Relaxed structures from a DFT study of the reaction O-H* + TiCl4 → O-TiCl3* + HCl (first ligand exchange) on TiN(111), with a full layer of O in the places of the next N, and H on one O in three

They can include metastable forms and reference structures, such as a clean host or a free molecule. Learned potentials proposed many of the starting structures, and made any amorphous part.

A slab (Cl4H4N36O24Ti49), relaxed in r2SCAN+rVV10 with the first 48 atoms held:
117
Lattice="10.3475 0 0 -5.1737 8.9612 0 0 0 27.5" pbc="T T F"
O 1.725 0 6
O 6.898 0 6
O -0.862 1.494 6
O 4.311 1.494 6
O 1.725 2.987 6
O 6.898 2.987 6
O -0.862 4.481 6
O 4.311 4.481 6
O -3.449 5.974 6
O 1.725 5.974 6
O -0.862 7.468 6
O 4.312 7.468 6
Ti 3.449 0 6.95
Ti 8.623 0 6.95
Ti 0.862 1.494 6.95
Ti 6.036 1.494 6.95
Ti -1.725 2.987 6.95
Ti 3.449 2.987 6.95
Ti 0.862 4.481 6.95
Ti 6.036 4.481 6.95
Ti -1.725 5.974 6.95
Ti 3.449 5.974 6.95
Ti -4.311 7.468 6.95
Ti 0.862 7.468 6.95
N 0 0 8.169
N 5.174 0 8.169
N 2.587 1.494 8.169
N 7.761 1.494 8.169
N 0 2.987 8.169
N 5.174 2.987 8.169
N -2.587 4.481 8.169
N 2.587 4.481 8.169
N 0 5.974 8.169
N 5.174 5.974 8.169
N -2.587 7.468 8.169
N 2.587 7.468 8.169
Ti 1.725 0 9.389
Ti 6.898 0 9.389
Ti -0.862 1.494 9.389
Ti 4.311 1.494 9.389
Ti 1.725 2.987 9.389
Ti 6.898 2.987 9.389
Ti -0.862 4.481 9.389
Ti 4.311 4.481 9.389
Ti -3.449 5.974 9.389
Ti 1.725 5.974 9.389
Ti -0.862 7.468 9.389
Ti 4.312 7.468 9.389
N 0.864 1.496 10.614
N 6.032 1.494 10.614
N -1.723 2.983 10.614
N 3.452 2.988 10.611
N 0.858 4.48 10.612
N 6.031 4.474 10.612
N -1.728 5.976 10.611
N 3.445 5.98 10.613
N -4.305 7.467 10.612
N 0.865 7.47 10.615
N -1.724 8.956 10.614
N 3.448 8.957 10.611
Ti 2.598 1.49 11.839
Ti 7.752 1.483 11.84
Ti 0.001 2.987 11.835
Ti -2.588 4.482 11.824
Ti 2.585 4.476 11.824
Ti -0.006 5.984 11.841
Ti 5.172 5.973 11.827
Ti 0 8.959 11.83
Ti 5.17 8.959 11.823
Ti 5.172 2.979 11.856
Ti -2.577 7.47 11.855
Ti 2.581 7.474 11.855
N -0.855 1.5 13.064
N 4.318 1.498 13.069
N 1.709 2.988 13.065
N 6.886 2.989 13.061
N -0.857 4.468 13.063
N 4.316 4.47 13.064
N -3.445 5.98 13.065
N 1.73 5.981 13.06
N -0.873 7.471 13.069
N 4.3 7.468 13.067
N -3.445 8.949 13.06
N 1.727 8.952 13.072
Ti 3.459 0.046 14.237
Ti 6.07 1.463 14.235
Ti 3.375 2.99 14.249
Ti 8.546 2.983 14.25
Ti 0.816 7.453 14.23
Ti 8.666 0.059 14.267
Ti 0.908 1.427 14.254
Ti 6.07 4.541 14.268
Ti 0.897 4.551 14.259
Ti -1.691 5.91 14.256
Ti 3.487 5.912 14.257
Ti 5.966 7.461 14.259
O 0.003 0 15.248
O 2.581 1.492 15.235
O 7.773 1.494 15.223
O -2.585 4.477 15.247
O 2.582 4.479 15.248
O -0.013 5.965 15.236
O 5.172 5.971 15.25
O -2.596 7.46 15.346
O 0 2.985 15.38
O 5.176 2.998 15.354
O 2.6 7.459 15.354
O 5.186 0.005 15.524
H 5.032 2.897 16.329
H -0.002 2.985 16.346
H 2.442 7.381 16.329
H -2.51 7.512 16.335
Ti 5.225 0.029 17.424
Cl 4.083 1.99 17.916
Cl 1.168 7.018 17.919
Cl 7.082 1.096 18.082
Cl -1.853 7.899 18.174

A slab (Cl4H4N36O24Ti49), relaxed in r2SCAN+rVV10 with the first 48 atoms held:
117
Lattice="10.3475 0 0 -5.1737 8.9612 0 0 0 27.5" pbc="T T F"
O 1.725 0 6
O 6.898 0 6
O -0.862 1.494 6
O 4.311 1.494 6
O 1.725 2.987 6
O 6.898 2.987 6
O -0.862 4.481 6
O 4.311 4.481 6
O -3.449 5.974 6
O 1.725 5.974 6
O -0.862 7.468 6
O 4.312 7.468 6
Ti 3.449 0 6.95
Ti 8.623 0 6.95
Ti 0.862 1.494 6.95
Ti 6.036 1.494 6.95
Ti -1.725 2.987 6.95
Ti 3.449 2.987 6.95
Ti 0.862 4.481 6.95
Ti 6.036 4.481 6.95
Ti -1.725 5.974 6.95
Ti 3.449 5.974 6.95
Ti -4.311 7.468 6.95
Ti 0.862 7.468 6.95
N 0 0 8.169
N 5.174 0 8.169
N 2.587 1.494 8.169
N 7.761 1.494 8.169
N 0 2.987 8.169
N 5.174 2.987 8.169
N -2.587 4.481 8.169
N 2.587 4.481 8.169
N 0 5.974 8.169
N 5.174 5.974 8.169
N -2.587 7.468 8.169
N 2.587 7.468 8.169
Ti 1.725 0 9.389
Ti 6.898 0 9.389
Ti -0.862 1.494 9.389
Ti 4.311 1.494 9.389
Ti 1.725 2.987 9.389
Ti 6.898 2.987 9.389
Ti -0.862 4.481 9.389
Ti 4.311 4.481 9.389
Ti -3.449 5.974 9.389
Ti 1.725 5.974 9.389
Ti -0.862 7.468 9.389
Ti 4.312 7.468 9.389
N 0.861 1.497 10.611
N 6.037 1.497 10.614
N -1.722 2.983 10.613
N 3.457 2.987 10.612
N 0.859 4.473 10.612
N 6.033 4.477 10.61
N -1.729 5.973 10.614
N 3.446 5.98 10.612
N -4.31 7.471 10.613
N 0.866 7.466 10.611
N -1.723 8.958 10.613
N 3.445 8.96 10.614
Ti 5.186 0 11.841
Ti 10.34 0.008 11.84
Ti 2.583 1.494 11.822
Ti 7.76 1.492 11.831
Ti 2.586 4.48 11.826
Ti 7.755 4.467 11.839
Ti 0.002 5.977 11.822
Ti 5.176 5.972 11.822
Ti -2.587 7.466 11.835
Ti -0.007 2.98 11.855
Ti 5.182 2.984 11.855
Ti 2.584 7.475 11.857
N -0.862 1.502 13.069
N 4.314 1.503 13.061
N 1.714 2.985 13.065
N 6.888 2.983 13.069
N -0.857 4.47 13.06
N 4.316 4.47 13.065
N -3.445 5.986 13.064
N 1.727 5.982 13.067
N -0.874 7.464 13.064
N 4.3 7.465 13.061
N -3.442 8.949 13.064
N 1.729 8.953 13.071
Ti 8.655 0.031 14.232
Ti 6.044 1.447 14.235
Ti 8.574 2.998 14.236
Ti 3.489 0.063 14.253
Ti 0.899 1.431 14.256
Ti 3.377 2.986 14.266
Ti 0.901 4.537 14.261
Ti 6.068 4.544 14.251
Ti -1.693 5.899 14.254
Ti 3.481 5.91 14.256
Ti 0.787 7.459 14.265
Ti 5.953 7.471 14.258
O 0.01 0.005 15.236
O 2.586 1.487 15.247
O -2.586 4.483 15.236
O 2.586 4.477 15.25
O -0.006 5.968 15.248
O 5.173 5.974 15.248
O -0.01 8.949 15.224
O 0.008 2.99 15.345
O 5.16 2.989 15.353
O 2.584 7.449 15.354
O -2.589 7.465 15.38
O 7.748 1.483 15.524
H -0.082 2.941 16.334
H 5.318 3.062 16.33
H -2.591 7.464 16.346
H 2.73 7.547 16.329
Ti 7.705 1.461 17.426
Cl 6.579 3.432 17.916
Cl 3.679 8.467 17.92
Cl 5.852 0.387 18.083
Cl -0.745 2.562 18.176

A slab (Cl4H4N36O24Ti49), relaxed in r2SCAN+rVV10 with the first 48 atoms held:
117
Lattice="10.3475 0 0 -5.1737 8.9612 0 0 0 27.5" pbc="T T F"
O 1.725 0 6
O 6.898 0 6
O -0.862 1.494 6
O 4.311 1.494 6
O 1.725 2.987 6
O 6.898 2.987 6
O -0.862 4.481 6
O 4.311 4.481 6
O -3.449 5.974 6
O 1.725 5.974 6
O -0.862 7.468 6
O 4.312 7.468 6
Ti 3.449 0 6.95
Ti 8.623 0 6.95
Ti 0.862 1.494 6.95
Ti 6.036 1.494 6.95
Ti -1.725 2.987 6.95
Ti 3.449 2.987 6.95
Ti 0.862 4.481 6.95
Ti 6.036 4.481 6.95
Ti -1.725 5.974 6.95
Ti 3.449 5.974 6.95
Ti -4.311 7.468 6.95
Ti 0.862 7.468 6.95
N 0 0 8.169
N 5.174 0 8.169
N 2.587 1.494 8.169
N 7.761 1.494 8.169
N 0 2.987 8.169
N 5.174 2.987 8.169
N -2.587 4.481 8.169
N 2.587 4.481 8.169
N 0 5.974 8.169
N 5.174 5.974 8.169
N -2.587 7.468 8.169
N 2.587 7.468 8.169
Ti 1.725 0 9.389
Ti 6.898 0 9.389
Ti -0.862 1.494 9.389
Ti 4.311 1.494 9.389
Ti 1.725 2.987 9.389
Ti 6.898 2.987 9.389
Ti -0.862 4.481 9.389
Ti 4.311 4.481 9.389
Ti -3.449 5.974 9.389
Ti 1.725 5.974 9.389
Ti -0.862 7.468 9.389
Ti 4.312 7.468 9.389
N 0.86 1.497 10.612
N 6.033 1.497 10.612
N -1.72 2.987 10.611
N 3.453 2.987 10.612
N 0.86 4.477 10.612
N 6.033 4.476 10.611
N -1.727 5.977 10.612
N 3.447 5.977 10.613
N -4.308 7.467 10.612
N 0.866 7.467 10.612
N -1.727 8.957 10.611
N 3.446 8.957 10.611
Ti 2.585 1.492 11.832
Ti 7.76 1.492 11.83
Ti 0 2.988 11.849
Ti 5.173 2.987 11.848
Ti -2.586 4.479 11.831
Ti 2.586 4.479 11.834
Ti -0.001 5.973 11.832
Ti 5.173 5.972 11.832
Ti -2.587 7.468 11.847
Ti 2.587 7.468 11.849
Ti -0.001 8.96 11.831
Ti 5.172 8.96 11.831
N -0.858 1.502 13.064
N 4.315 1.503 13.066
N 1.713 2.987 13.069
N 6.885 2.986 13.064
N -0.855 4.469 13.066
N 4.315 4.469 13.068
N -3.443 5.984 13.065
N 1.73 5.981 13.068
N -0.876 7.467 13.066
N 4.298 7.465 13.066
N -3.443 8.948 13.066
N 1.73 8.95 13.064
Ti 0.899 1.426 14.249
Ti 6.075 1.426 14.249
Ti 8.545 2.984 14.249
Ti 0.786 7.467 14.25
Ti 5.955 7.468 14.25
Ti 3.49 0.067 14.252
Ti 8.66 0.065 14.252
Ti 3.37 2.985 14.259
Ti 0.898 4.547 14.261
Ti 6.073 4.545 14.251
Ti -1.687 5.902 14.251
Ti 3.489 5.906 14.259
O 2.584 1.488 15.26
O 7.759 1.491 15.273
O 2.585 4.479 15.261
O 7.759 4.477 15.256
O -0.002 5.975 15.26
O 5.176 5.971 15.26
O -0.001 8.96 15.257
O 5.171 8.959 15.256
O -0.005 2.985 15.367
O 5.174 2.983 15.365
O -2.588 7.466 15.38
O 2.588 7.468 15.365
H -0.057 2.901 16.335
H 5.268 2.978 16.333
H -2.589 7.463 16.344
H 2.54 7.549 16.333
Cl -0.492 1.784 18.237
Cl 6.444 3.166 18.245
Cl 1.78 8.481 18.232
Ti 7.752 1.487 18.866
Cl 7.755 1.478 21.044

A slab (Cl4H4N36O24Ti49, net moment 0.5 μB), relaxed in r2SCAN+rVV10 with the first 48 atoms held:
117
Lattice="10.3475 0 0 -5.1737 8.9612 0 0 0 27.5" pbc="T T F"
O 1.725 0 6
O 6.898 0 6
O -0.862 1.494 6
O 4.311 1.494 6
O 1.725 2.987 6
O 6.898 2.987 6
O -0.862 4.481 6
O 4.311 4.481 6
O -3.449 5.974 6
O 1.725 5.974 6
O -0.862 7.468 6
O 4.312 7.468 6
Ti 3.449 0 6.95
Ti 8.623 0 6.95
Ti 0.862 1.494 6.95
Ti 6.036 1.494 6.95
Ti -1.725 2.987 6.95
Ti 3.449 2.987 6.95
Ti 0.862 4.481 6.95
Ti 6.036 4.481 6.95
Ti -1.725 5.974 6.95
Ti 3.449 5.974 6.95
Ti -4.311 7.468 6.95
Ti 0.862 7.468 6.95
N 0 0 8.169
N 5.174 0 8.169
N 2.587 1.494 8.169
N 7.761 1.494 8.169
N 0 2.987 8.169
N 5.174 2.987 8.169
N -2.587 4.481 8.169
N 2.587 4.481 8.169
N 0 5.974 8.169
N 5.174 5.974 8.169
N -2.587 7.468 8.169
N 2.587 7.468 8.169
Ti 1.725 0 9.389
Ti 6.898 0 9.389
Ti -0.862 1.494 9.389
Ti 4.311 1.494 9.389
Ti 1.725 2.987 9.389
Ti 6.898 2.987 9.389
Ti -0.862 4.481 9.389
Ti 4.311 4.481 9.389
Ti -3.449 5.974 9.389
Ti 1.725 5.974 9.389
Ti -0.862 7.468 9.389
Ti 4.312 7.468 9.389
N 0.86 1.498 10.611
N 6.033 1.497 10.612
N -1.719 2.987 10.611
N 3.452 2.986 10.612
N 0.86 4.477 10.614
N 6.033 4.476 10.61
N -1.727 5.977 10.611
N 3.447 5.977 10.613
N -4.308 7.466 10.612
N 0.866 7.467 10.611
N -1.727 8.958 10.612
N 3.446 8.956 10.609
Ti 2.584 1.494 11.831
Ti 7.761 1.492 11.828
Ti 0.001 2.988 11.849
Ti 5.173 2.987 11.848
Ti 2.587 4.479 11.835
Ti 7.759 4.478 11.83
Ti -0.002 5.974 11.831
Ti 5.174 5.973 11.833
Ti -2.587 7.467 11.845
Ti 2.588 7.468 11.847
Ti -0.001 8.96 11.83
Ti 5.173 8.959 11.828
N -0.857 1.501 13.063
N 4.315 1.504 13.065
N 1.714 2.988 13.069
N 6.886 2.985 13.063
N -0.856 4.469 13.065
N 4.316 4.47 13.07
N -3.443 5.983 13.065
N 1.73 5.981 13.068
N -0.876 7.466 13.066
N 4.298 7.465 13.066
N -3.444 8.949 13.065
N 1.73 8.95 13.062
Ti 6.074 1.427 14.249
Ti 8.547 2.983 14.25
Ti 0.786 7.465 14.25
Ti 3.491 0.067 14.252
Ti 8.66 0.063 14.251
Ti 0.9 1.428 14.25
Ti 3.372 2.986 14.262
Ti 0.898 4.545 14.262
Ti 6.073 4.543 14.252
Ti -1.688 5.901 14.252
Ti 3.488 5.909 14.263
Ti 5.956 7.468 14.251
O 2.584 1.487 15.257
O 7.759 1.49 15.265
O 2.585 4.479 15.26
O 7.76 4.477 15.254
O -0.003 5.976 15.257
O 5.177 5.972 15.257
O -0.001 8.96 15.254
O 5.171 8.959 15.253
O -0.005 2.984 15.364
O 5.177 2.982 15.364
O -2.588 7.466 15.381
O 2.586 7.472 15.364
H -0.064 2.892 16.333
H 5.29 2.97 16.332
H -2.585 7.467 16.345
H 2.528 7.57 16.333
Cl -0.471 1.807 18.229
Cl 6.366 3.057 18.264
Cl 1.846 8.416 18.253
Ti 7.778 1.451 18.899
Cl 7.852 1.467 21.08

A slab (Cl4H4N36O24Ti49), relaxed in r2SCAN+rVV10 with the first 48 atoms held:
117
Lattice="10.3475 0 0 -5.1737 8.9612 0 0 0 27.5" pbc="T T F"
O 1.725 0 6
O 6.898 0 6
O -0.862 1.494 6
O 4.312 1.494 6
O 1.725 2.987 6
O 6.898 2.987 6
O -0.862 4.481 6
O 4.312 4.481 6
O -3.449 5.974 6
O 1.725 5.974 6
O -0.862 7.468 6
O 4.312 7.468 6
Ti 3.449 0 6.95
Ti 8.623 0 6.95
Ti 0.862 1.494 6.95
Ti 6.036 1.494 6.95
Ti -1.725 2.987 6.95
Ti 3.449 2.987 6.95
Ti 0.862 4.481 6.95
Ti 6.036 4.481 6.95
Ti -1.725 5.974 6.95
Ti 3.449 5.974 6.95
Ti -4.312 7.468 6.95
Ti 0.862 7.468 6.95
N 0 0 8.17
N 5.174 0 8.17
N 2.587 1.494 8.17
N 7.761 1.494 8.17
N 0 2.987 8.17
N 5.174 2.987 8.17
N -2.587 4.481 8.17
N 2.587 4.481 8.17
N 0 5.974 8.17
N 5.174 5.974 8.17
N -2.587 7.468 8.17
N 2.587 7.468 8.17
Ti 1.725 0 9.389
Ti 6.898 0 9.389
Ti -0.862 1.494 9.389
Ti 4.312 1.494 9.389
Ti 1.725 2.987 9.389
Ti 6.898 2.987 9.389
Ti -0.862 4.481 9.389
Ti 4.312 4.481 9.389
Ti -3.449 5.974 9.389
Ti 1.725 5.974 9.389
Ti -0.862 7.468 9.389
Ti 4.312 7.468 9.389
N 0.86 1.497 10.612
N 6.034 1.496 10.613
N -1.721 2.987 10.612
N 3.453 2.987 10.612
N 0.86 4.476 10.611
N 6.034 4.476 10.611
N -1.727 5.977 10.612
N 3.447 5.978 10.611
N -4.307 7.468 10.613
N 0.866 7.467 10.612
N -1.726 8.957 10.611
N 3.447 8.957 10.612
Ti 0.001 -0.001 11.832
Ti 2.586 1.492 11.831
Ti 7.76 1.492 11.833
Ti 0 2.988 11.849
Ti 5.174 2.987 11.849
Ti 2.586 4.479 11.828
Ti 7.76 4.48 11.831
Ti -0.002 5.973 11.83
Ti 5.173 5.973 11.83
Ti -2.587 7.468 11.848
Ti 2.587 7.468 11.848
Ti 0 8.959 11.832
N -0.858 1.502 13.069
N 4.317 1.502 13.066
N 1.712 2.986 13.063
N 6.887 2.986 13.068
N -0.858 4.469 13.066
N 4.317 4.469 13.063
N -3.444 5.983 13.066
N 1.728 5.983 13.063
N -0.875 7.467 13.067
N 4.299 7.468 13.065
N -3.443 8.949 13.067
N 1.73 8.951 13.068
Ti 3.372 2.987 14.248
Ti 0.901 4.545 14.25
Ti 3.486 5.906 14.247
Ti 3.486 0.07 14.253
Ti 8.661 0.065 14.26
Ti 0.9 1.426 14.253
Ti 6.074 1.426 14.258
Ti 8.545 2.987 14.258
Ti 6.074 4.545 14.254
Ti -1.682 5.904 14.251
Ti 0.786 7.468 14.253
Ti 5.955 7.463 14.251
O 2.586 1.494 15.26
O 7.76 1.491 15.26
O 2.586 4.479 15.27
O 7.759 4.481 15.26
O 0.001 5.971 15.259
O 5.17 5.97 15.259
O -0.003 8.959 15.26
O 5.174 8.958 15.259
O 0.003 2.987 15.362
O 5.17 2.987 15.361
O -2.588 7.466 15.381
O 2.586 7.463 15.361
H 0.081 3.027 16.331
H 5.1 3.035 16.331
H 2.59 7.375 16.33
H -2.593 7.46 16.345
Cl 0.811 3.39 18.391
Cl 4.497 3.468 18.394
Cl 2.591 6.623 18.395
Ti 2.63 4.493 19.016
Cl 2.63 4.492 21.194

A slab (Cl4H4N36O24Ti49, net moment 0.5 μB), relaxed in r2SCAN+rVV10 with the first 48 atoms held:
117
Lattice="10.3475 0 0 -5.1737 8.9612 0 0 0 27.5" pbc="T T F"
O 1.725 0 6
O 6.898 0 6
O -0.862 1.494 6
O 4.312 1.494 6
O 1.725 2.987 6
O 6.898 2.987 6
O -0.862 4.481 6
O 4.312 4.481 6
O -3.449 5.974 6
O 1.725 5.974 6
O -0.862 7.468 6
O 4.312 7.468 6
Ti 3.449 0 6.95
Ti 8.623 0 6.95
Ti 0.862 1.494 6.95
Ti 6.036 1.494 6.95
Ti -1.725 2.987 6.95
Ti 3.449 2.987 6.95
Ti 0.862 4.481 6.95
Ti 6.036 4.481 6.95
Ti -1.725 5.974 6.95
Ti 3.449 5.974 6.95
Ti -4.312 7.468 6.95
Ti 0.862 7.468 6.95
N 0 0 8.17
N 5.174 0 8.17
N 2.587 1.494 8.17
N 7.761 1.494 8.17
N 0 2.987 8.17
N 5.174 2.987 8.17
N -2.587 4.481 8.17
N 2.587 4.481 8.17
N 0 5.974 8.17
N 5.174 5.974 8.17
N -2.587 7.468 8.17
N 2.587 7.468 8.17
Ti 1.725 0 9.389
Ti 6.898 0 9.389
Ti -0.862 1.494 9.389
Ti 4.312 1.494 9.389
Ti 1.725 2.987 9.389
Ti 6.898 2.987 9.389
Ti -0.862 4.481 9.389
Ti 4.312 4.481 9.389
Ti -3.449 5.974 9.389
Ti 1.725 5.974 9.389
Ti -0.862 7.468 9.389
Ti 4.312 7.468 9.389
N 0.86 1.498 10.611
N 6.035 1.496 10.614
N -1.72 2.986 10.613
N 3.454 2.986 10.61
N 0.859 4.477 10.612
N 6.034 4.476 10.61
N -1.727 5.977 10.611
N 3.447 5.979 10.611
N -4.308 7.467 10.612
N 0.866 7.468 10.612
N -1.726 8.957 10.612
N 3.447 8.957 10.611
Ti 0.001 -0.001 11.83
Ti 2.585 1.494 11.829
Ti 7.761 1.492 11.835
Ti 0.001 2.988 11.849
Ti 5.174 2.987 11.848
Ti 2.587 4.479 11.826
Ti 7.757 4.478 11.832
Ti -0.002 5.974 11.829
Ti 5.174 5.974 11.83
Ti -2.587 7.467 11.845
Ti 2.589 7.468 11.847
Ti 0 8.959 11.833
N -0.857 1.5 13.069
N 4.317 1.503 13.065
N 1.713 2.987 13.063
N 6.887 2.984 13.069
N -0.858 4.468 13.065
N 4.318 4.47 13.063
N -3.443 5.983 13.066
N 1.729 5.983 13.061
N -0.876 7.466 13.067
N 4.299 7.468 13.065
N -3.444 8.949 13.066
N 1.73 8.951 13.069
Ti 3.373 2.988 14.249
Ti 0.901 4.543 14.248
Ti 3.486 5.908 14.249
Ti 3.485 0.07 14.253
Ti 8.661 0.061 14.262
Ti 0.899 1.426 14.253
Ti 6.073 1.427 14.262
Ti 8.548 2.984 14.261
Ti 6.075 4.542 14.255
Ti -1.682 5.904 14.252
Ti 0.785 7.467 14.254
Ti 5.956 7.462 14.252
O 2.586 1.493 15.256
O 7.761 1.49 15.257
O -2.588 4.481 15.257
O 2.586 4.48 15.264
O 0.001 5.971 15.256
O 5.171 5.97 15.256
O -5.172 8.957 15.256
O -0.005 8.957 15.257
O 0.005 2.988 15.36
O 5.168 2.989 15.361
O -2.588 7.465 15.381
O 2.585 7.46 15.36
H 0.1 3.032 16.33
H 5.087 3.054 16.333
H 2.58 7.355 16.332
H -2.587 7.466 16.346
Cl 0.852 3.337 18.345
Cl 4.574 3.594 18.354
Cl 2.579 6.663 18.366
Ti 2.64 4.516 18.984
Cl 2.582 4.479 21.165

A slab (Cl3H3N36O24Ti49), relaxed in r2SCAN+rVV10 with the first 48 atoms held:
115
Lattice="10.3475 0 0 -5.1737 8.9612 0 0 0 27.5" pbc="T T F"
O 1.725 0 6
O 6.898 0 6
O -0.862 1.494 6
O 4.311 1.494 6
O 1.725 2.987 6
O 6.898 2.987 6
O -0.862 4.481 6
O 4.311 4.481 6
O -3.449 5.974 6
O 1.725 5.974 6
O -0.862 7.468 6
O 4.312 7.468 6
Ti 3.449 0 6.95
Ti 8.623 0 6.95
Ti 0.862 1.494 6.95
Ti 6.036 1.494 6.95
Ti -1.725 2.987 6.95
Ti 3.449 2.987 6.95
Ti 0.862 4.481 6.95
Ti 6.036 4.481 6.95
Ti -1.725 5.974 6.95
Ti 3.449 5.974 6.95
Ti -4.311 7.468 6.95
Ti 0.862 7.468 6.95
N 0 0 8.169
N 5.174 0 8.169
N 2.587 1.494 8.169
N 7.761 1.494 8.169
N 0 2.987 8.169
N 5.174 2.987 8.169
N -2.587 4.481 8.169
N 2.587 4.481 8.169
N 0 5.974 8.169
N 5.174 5.974 8.169
N -2.587 7.468 8.169
N 2.587 7.468 8.169
Ti 1.725 0 9.389
Ti 6.898 0 9.389
Ti -0.862 1.494 9.389
Ti 4.311 1.494 9.389
Ti 1.725 2.987 9.389
Ti 6.898 2.987 9.389
Ti -0.862 4.481 9.389
Ti 4.311 4.481 9.389
Ti -3.449 5.974 9.389
Ti 1.725 5.974 9.389
Ti -0.862 7.468 9.389
Ti 4.312 7.468 9.389
N 0.857 1.494 10.609
N 6.035 1.503 10.607
N -1.721 2.985 10.622
N 3.457 2.991 10.608
N 0.86 4.473 10.617
N 6.037 4.482 10.618
N -1.724 5.972 10.609
N 3.446 5.976 10.622
N 0.865 7.463 10.609
N 6.034 7.467 10.609
N -1.726 8.958 10.603
N 3.444 8.956 10.617
Ti 5.187 0.003 11.809
Ti 2.582 1.507 11.809
Ti 7.746 1.488 11.845
Ti -2.578 4.485 11.84
Ti 2.589 4.465 11.846
Ti 0.004 5.965 11.835
Ti 5.173 5.984 11.84
Ti -2.593 7.457 11.832
Ti 5.164 8.96 11.835
Ti 0.011 2.968 11.85
Ti 5.18 2.997 11.851
Ti 2.566 7.467 11.85
N 4.326 1.518 13.027
N -0.86 7.437 13.02
N -3.476 8.947 13.02
N -0.86 1.506 13.075
N 1.709 2.985 13.074
N 6.884 2.987 13.078
N -0.864 4.481 13.082
N 4.318 4.468 13.078
N -3.443 5.985 13.08
N 1.734 5.982 13.075
N 4.312 7.467 13.082
N 1.731 8.947 13.074
Ti 3.455 0.01 14.083
Ti 0.918 1.431 14.246
Ti 0.78 7.483 14.246
Ti 8.677 0.061 14.264
Ti 6.057 1.423 14.256
Ti 3.378 2.969 14.256
Ti 8.541 2.987 14.263
Ti 6.071 4.541 14.275
Ti 0.889 4.557 14.264
Ti 3.49 5.903 14.263
Ti -1.727 5.975 14.324
Ti -4.309 7.466 14.323
O 0.005 0 15.245
O -0.002 5.978 15.245
O 5.054 0.001 15.324
O 2.648 1.389 15.325
O 7.748 1.486 15.254
O 5.169 2.979 15.348
O -2.576 4.488 15.262
O 2.587 4.466 15.254
O 5.175 5.988 15.262
O -2.516 7.59 15.35
O 0.008 2.973 15.388
O 2.571 7.468 15.388
H 5.066 2.8 16.318
H 0.019 2.945 16.353
H 2.541 7.463 16.353
Ti -1.75 8.922 16.835
Cl 1.511 0.044 17.946
Cl 4.441 1.722 17.913
Cl -0.719 7.308 17.946

A slab (Cl3H3N36O24Ti49), relaxed in r2SCAN+rVV10 with the first 48 atoms held:
115
Lattice="10.3475 0 0 -5.1737 8.9612 0 0 0 27.5" pbc="T T F"
O 1.725 0 6
O 6.898 0 6
O -0.862 1.494 6
O 4.311 1.494 6
O 1.725 2.987 6
O 6.898 2.987 6
O -0.862 4.481 6
O 4.311 4.481 6
O -3.449 5.974 6
O 1.725 5.974 6
O -0.862 7.468 6
O 4.312 7.468 6
Ti 3.449 0 6.95
Ti 8.623 0 6.95
Ti 0.862 1.494 6.95
Ti 6.036 1.494 6.95
Ti -1.725 2.987 6.95
Ti 3.449 2.987 6.95
Ti 0.862 4.481 6.95
Ti 6.036 4.481 6.95
Ti -1.725 5.974 6.95
Ti 3.449 5.974 6.95
Ti -4.311 7.468 6.95
Ti 0.862 7.468 6.95
N 0 0 8.169
N 5.174 0 8.169
N 2.587 1.494 8.169
N 7.761 1.494 8.169
N 0 2.987 8.169
N 5.174 2.987 8.169
N -2.587 4.481 8.169
N 2.587 4.481 8.169
N 0 5.974 8.169
N 5.174 5.974 8.169
N -2.587 7.468 8.169
N 2.587 7.468 8.169
Ti 1.725 0 9.389
Ti 6.898 0 9.389
Ti -0.862 1.494 9.389
Ti 4.311 1.494 9.389
Ti 1.725 2.987 9.389
Ti 6.898 2.987 9.389
Ti -0.862 4.481 9.389
Ti 4.311 4.481 9.389
Ti -3.449 5.974 9.389
Ti 1.725 5.974 9.389
Ti -0.862 7.468 9.389
Ti 4.312 7.468 9.389
N 8.621 0 10.613
N 0.862 1.498 10.61
N 6.039 1.49 10.613
N -1.72 2.987 10.613
N 3.458 2.984 10.613
N 0.861 4.479 10.613
N 6.033 4.478 10.613
N -1.733 5.976 10.614
N 3.448 5.977 10.611
N 0.863 7.465 10.609
N 6.032 7.471 10.613
N -1.727 8.955 10.614
Ti -0.005 0.012 11.841
Ti 2.584 1.491 11.835
Ti 7.762 1.504 11.822
Ti 5.191 2.97 11.844
Ti 2.593 4.469 11.816
Ti 7.756 4.471 11.85
Ti -0.015 5.978 11.816
Ti 5.176 5.97 11.83
Ti -2.603 7.466 11.838
Ti -0.001 8.96 11.834
Ti 0 2.989 11.853
Ti 2.581 7.471 11.85
N 4.315 1.506 13.057
N 9.481 1.493 13.072
N 1.708 2.983 13.062
N 6.885 2.988 13.065
N -0.858 4.471 13.059
N 4.308 4.485 13.068
N -3.44 5.987 13.071
N 1.728 5.981 13.057
N -0.857 7.466 13.074
N 4.304 7.455 13.055
N -3.438 8.947 13.069
N 1.724 8.954 13.056
Ti 6.037 1.447 14.21
Ti 3.369 2.997 14.242
Ti 8.579 3 14.217
Ti 0.904 4.543 14.235
Ti 3.479 8.928 14.248
Ti 3.497 0.065 14.252
Ti 0.904 1.424 14.254
Ti 6.074 4.546 14.251
Ti -1.69 5.898 14.254
Ti 3.455 5.98 14.337
Ti 0.847 7.467 14.333
Ti 5.964 7.476 14.254
O 2.593 4.485 15.249
O 2.571 7.461 15.232
O -0.004 0.012 15.266
O 2.594 1.495 15.253
O 0.015 2.996 15.348
O 5.159 2.991 15.35
O 7.756 4.471 15.265
O -0.001 5.976 15.252
O 5.167 5.968 15.258
O 0.007 8.953 15.267
O -2.585 7.466 15.385
O 7.76 1.476 15.488
H 5.161 2.922 16.322
H -0.045 3.02 16.322
H -2.577 7.47 16.349
Ti 7.771 1.385 17.333
Cl 3.054 8.38 18.145
Cl 5.813 2.014 18.182
Cl -1.078 2.793 18.188
